r2SCAN+rVV10 gives amorphous Ta2O5-HfO2-Y2O3 (33.3 mol% Ta2O5 and 18.2 mol% Y2O3, balance HfO2) (remark: a learned potential made the glass; this method failed its lab check; its conductivities tend to be low) a Allen-Feldman thermal conductivity (600 K) of 0.938 W/(m K).